Calculations on Y4PdGe8 [Pmm2] with r²SCAN yield an average Y Bader charge of 1.67 e, an average Pd Bader charge of -0.98 e and an average Ge Bader charge of -0.71 e.